Computed values

Formula  System  Method  Remark  Result
hcp-Ru STGB (11-24)[1-100] with P solute  substituting on the most open Ru site, one solute atom per 0.65 nm²  r²SCAN  this method missed its lab check  segregation energy from substitutional solution in bulk ruthenium (negative when the solute is bound) -0.39 eV
Al at the Ru(0001)/TiN(111) coincidence interface with N-terminated TiN  one solute atom per 1.01 nm², matched at 16:13 surface cells, rotated by 13.9°, TiN strained by 0.3% and 0.3%  GGA-PBEsol  not checked against measurements; an idealized interface, with no sites tried inside the TiN  energy change on moving the solute from a substitutional site in bulk Ru to the most stable segregation site -0.98 eV
Ti at the coincidence interface of Ru(0001) with β-Si3N4(0001)  substituting on the most compressed Ru site, one solute atom per 1.58 nm², matched at 25:3 surface cells, rotated by 30°, Si3N4 strained by 2.6% and 2.6%  r²SCAN  not checked against measurements; an idealized interface, with no sites tried inside the Si3N4  segregation energy from substitutional solution in bulk ruthenium (negative when the solute is bound) -0.73 eV